At the r²SCAN level, Mg₂CdZnO₄ [I4̄2m] shows a calculated widest gap in the density of states around EF of 1.906 eV and a calculated HOMO-LUMO gap of 1.906 eV.
According to GGA-PBEsol, Hf₆MnAsP [P6̄] has a density of states within about 0.4 eV of the Fermi energy of 0.802 states/eV per atom, a near-EF spin polarization of 0.02 %, a maximum local spin moment of 0.805 μ_B and a ΔH_mix relative to Hf₆MnAs₂ (P6̄2m) and Hf₆MnP₂ (P6̄2m) of -1.310 meV atom⁻¹.